Crystal; Symmetry; System; experimental value; Method; Remark; Result
barium hafnium selenide (BaHfSe3); Cmcm; -; -; r2SCAN meta-GGA; -; hole effective mass (harmonic mean over directions) 0.739 m_e
Fr2HCl; R-3m; -; -; r²SCAN+SOC; doubtful; hole effective mass (harmonic mean over directions) 3.499 m_e
SnCaTeO6; P312; -; -; r²SCAN+D3(BJ)-ATM; -; hole effective mass (harmonic mean over directions) 3.643 m_e
rubidium vanadium chloride (RbVCl6); C2/m; -; -; DFT (PBEsol); doubtful; hole effective mass (harmonic mean over directions) 1.474 m_e
CoAsO4; C2/m; 2D form, 1 layer thick; -; HSE06+D3; doubtful; hole effective mass (harmonic mean over directions) 2.225 m_e
calcium niobium nitride (Ca2NbN3); C2/c; -; -; DFT (PBEsol); -; "hole effective mass (harmonic mean over directions) 0.557 m_e; Voigt–Reuss–Hill shear modulus 51.88 GPa; E_VRH 136.7 GPa; Poisson's ratio (Hill) 0.317; polycrystalline P-wave velocity 7.013 km s⁻¹; aggregate shear-wave velocity V_S 3.627 km s⁻¹"
aluminum monosulfide; C2/m; -; -; r²SCAN+D3(BJ); -; hole effective mass (harmonic mean over directions) 1.375 m_e
calcium titanium lead oxide (Ca2TiPb3O10); P-1; -; -; DFT (PBEsol); -; "hole effective mass (harmonic mean over directions) 2.572 m_e; alloy formation enthalpy from the P-1 parent compounds CaTi2O5 and CaPb2O5 34.13 meV per atom"
NiO2; R-3m; sheet, 1 layer; -; LAK; -; hole effective mass (harmonic mean over directions) 3.417 m_e
silver zinc titanium selenide (Ag2ZnTiSe4); C2; -; -; DFT (PBEsol); doubtful; hole effective mass (harmonic mean over directions) 0.841 m_e
Cd3Zn2SeTe4; R3m; -; -; DFT-LDA; doubtful: the gap is so narrow that the bands may be inverted; hole effective mass (harmonic mean over directions) 0.095 m_e
calcium magnesium niobium nitride (CaMg3Nb2N6); P1; -; -; DFT (PBEsol); -; "hole effective mass (harmonic mean over directions) 0.661 m_e; Voigt–Reuss–Hill shear modulus 61.92 GPa; E_VRH 162.3 GPa; highest Γ-point phonon frequency of the simulation cell 795.5 cm⁻¹; alloy formation enthalpy from the C2/c parent compounds Ca2NbN3 and Mg2NbN3 30.05 meV per atom; Poisson's ratio (Hill) 0.310"
WSSe; Pnma; 2D form, 3-layer; -; r2SCAN meta-GGA; -; hole effective mass (harmonic mean over directions) 0.858 m_e
ordered Cs0.5Rb0.5Sn2Br5; I422; -; -; TASK; -; hole effective mass (harmonic mean over directions) 1.967 m_e
Al4B2N2AsP3; P1; -; -; r2SCAN meta-GGA; -; "hole effective mass (harmonic mean over directions) 0.403 m_e; alloy formation enthalpy from the Cm parent compounds Al2BNP2 and Al2BNAs2 -1.457 meV per atom"
ScAg3AsPO8; Cm; -; -; DFT (PBEsol); doubtful; hole effective mass (harmonic mean over directions) 3.005 m_e
BiHg4Ba4K4Sb3; P-43m; -; -; r2SCAN meta-GGA; -; "hole effective mass (harmonic mean over directions) 0.337 m_e; alloy formation enthalpy from the F-43m parent compounds KBaHgBi and KBaHgSb 0.101 meV per atom"
lead cadmium selenide (PbCdSe2); P63mc; -; -; DFT (PBEsol); -; hole effective mass (harmonic mean over directions) 0.948 m_e
silicon carbide; R3m; -; SiC (6H, P63mc): hole mass 1 m_e (p-type, Hall measurements); rVV10; -; hole effective mass (harmonic mean over directions) 0.669 m_e
Ba2Sr4TiO8; I4/mmm; -; -; DFT (PBEsol); doubtful; hole effective mass (harmonic mean over directions) 0.891 m_e
SnZnBeGeP4; I-4; -; -; TASK; -; hole effective mass (harmonic mean over directions) 0.241 m_e
CdZn4S2Se3; Imm2; -; -; r²SCAN+D3(BJ)-ATM; -; hole effective mass (harmonic mean over directions) 0.354 m_e
ZrBi3Ag2NaS8; C2/m; -; -; HSE06 hybrid DFT; -; "hole effective mass (harmonic mean over directions) 0.257 m_e; alloy formation enthalpy from the R-3m parent compounds Ag3Bi3ZrS8 and Na3Bi3ZrS8 2.758 meV per atom"
half-Heusler NiTiGe; F-43m; -; -; DFT (PBEsol); -; "hole effective mass (harmonic mean over directions) 0.872 m_e; Voigt–Reuss–Hill shear modulus 91.14 GPa; E_VRH 230.0 GPa; elastic stiffness constant C11 265.9 GPa; elastic stiffness constant C12 108.5 GPa"